First-principles data

When PdNi3Si4 [Pmc21] is calculated with SevenNet-l3i5 (machine-learned potential), the min. optical phonon freq. at Γ (imag. as negative) is 69.29 cm⁻¹.

When CuPt-ordered GaAlAs2 [R3m, #160] (-3% uniaxial strain along [0001]) is calculated with GFN1-xTB (tight binding), the min. optical phonon freq. at Γ (imag. as negative) is 39.02 cm⁻¹.

When selenium [P3121, #152] (-3% biaxial strain in the (0001) plane) is calculated with r2SCAN+rVV10, the min. optical phonon freq. at Γ (imag. as negative) is 117.1 cm⁻¹.

We ran DFT-PBEsol on Si5C3 [P-43m, #215] (+3% biaxial strain in the (001) plane) and found that its min. optical phonon freq. at Γ (imag. as negative) is 241.4 cm⁻¹.

We ran SevenNet-l3i5 (machine-learned potential) on CdZn5OTe5 [P3m1, #156] and found that its min. optical phonon freq. at Γ (imag. as negative) is -175.5 cm⁻¹.

When zinc metastannate [C2/m, #12] is calculated with MACE-MPA-0 (machine-learned potential), the min. optical phonon freq. at Γ (imag. as negative) is 71.80 cm⁻¹.

We ran SevenNet-l3i5 (machine-learned potential) on CsAlSiO4 [P63, #173] and found that its min. optical phonon freq. at Γ (imag. as negative) is 63.80 cm⁻¹.

We ran DFT-PBE on a 2D slab of ScSbSe2Te and found that its min. optical phonon freq. at Γ (imag. as negative) is 49.71 cm⁻¹.

When IrPdNi2Si4 [Pm, #6] is calculated with PET-OMat-S (machine-learned potential), the min. optical phonon freq. at Γ (imag. as negative) is 114.4 cm⁻¹.

When YScInN3 [P3m1, #156] is calculated with DFT-PBE, the min. optical phonon freq. at Γ (imag. as negative) is 98.99 cm⁻¹, the mean high-frequency relative permittivity is 9.373, the isotropically averaged refractive index n(λ → ∞) is 3.062 and the linear birefringence (e-ray index minus o-ray index) is -0.062.

We ran rigid-ion Morse (force field) on magnesium metasilicate [Imm2, #44] and found that its min. optical phonon freq. at Γ (imag. as negative) is -107.8 cm⁻¹.

When Co2FeSi [Fm-3m, #225] is calculated with DFT-PBE, the min. optical phonon freq. at Γ (imag. as negative) is 251.8 cm⁻¹.

We ran DFT-PBEsol on SnGe2SiO8 [P2/m, #10] (+1% biaxial strain in the (001) plane) and found that its min. optical phonon freq. at Γ (imag. as negative) is 142.5 cm⁻¹, its mean high-frequency relative permittivity is 4.316 and its isotropically averaged refractive index n(λ → ∞) is 2.078.

We ran DFT-PBE on cubic cesium antimonide (+0.8% biaxial strain in the (110) plane) and found that its min. optical phonon freq. at Γ (imag. as negative) is 31.08 cm⁻¹.

When CSi3 [R3m, #160] is calculated with DFT-PBEsol, the min. optical phonon freq. at Γ (imag. as negative) is 132.5 cm⁻¹.

When MgGeN2 [R3m] (-1.6% biaxial strain in the (0001) plane) is calculated with MACE-MPA-0+D3(BJ) (machine-learned potential), the min. optical phonon freq. at Γ (imag. as negative) is 130.6 cm⁻¹.

When magnesium tin nitride [R3m, #160] (+2% uniaxial strain along [0001]) is calculated with DFT-PBE, the min. optical phonon freq. at Γ (imag. as negative) is 122.0 cm⁻¹.

When AgCoAl [I4mm, #107] (+3% biaxial strain in the (001) plane) is calculated with MACE-MPA-0 (machine-learned potential), the min. optical phonon freq. at Γ (imag. as negative) is 104.3 cm⁻¹.

When silicon [P63/mmc, #194] is calculated with PET-OMAD-S (machine-learned potential), the min. optical phonon freq. at Γ (imag. as negative) is -25.89 cm⁻¹.

We ran PET-OMAD-S (machine-learned potential) on Ca2Zn3Si [R-3m, #166] and found that its min. optical phonon freq. at Γ (imag. as negative) is 100.5 cm⁻¹.

When naquite (iron monosilicide) (+2% biaxial strain in the (111) plane, other dimensions held) is calculated with PET-MAD-S 1.6 (machine-learned potential), the min. optical phonon freq. at Γ (imag. as negative) is 196.9 cm⁻¹.

When LiCdF3 [Pm-3m] is calculated with DFT-PBEsol, the min. optical phonon freq. at Γ (imag. as negative) is -227.8 cm⁻¹, the mean high-frequency relative permittivity is 2.260, the isotropically averaged refractive index n(λ → ∞) is 1.503 and the linear birefringence (e-ray index minus o-ray index) is 0.000.

We ran DFT-PBEsol on B1 zinc oxide (+1% biaxial strain in the (001) plane) and found that its min. optical phonon freq. at Γ (imag. as negative) is 199.6 cm⁻¹.

When GeSi7 [Amm2, #38] (+1% uniaxial strain along [001]) is calculated with GFN1-xTB (tight binding), the min. optical phonon freq. at Γ (imag. as negative) is 77.24 cm⁻¹.